Computed values

| Compound | Space group | Theory | Softest optical mode frequency at q = 0 (negative if unstable) [cm^-1] |
|---|---|---|---|
| Sc4GaGeC2 | P-6m2 | MACE-MPA-0 (machine-learned potential) | 66.06 |